DFT results

Task: estimate the r2SCAN+rVV10 result for the reaction SbH3(g) → SbH2* + H* (dissociative adsorption) at neighbouring atoms of two dimers in one row (bare Si and bare Si) on clean Si(001)-2x1 (2.36 nm² cell) (remark: a state with two lone dangling bonds may have a lower, spin-polarized form).
Answer: length of the new Sb-Si bond in the product 2.59 Å and length of the new H-Si bond in the product 1.49 Å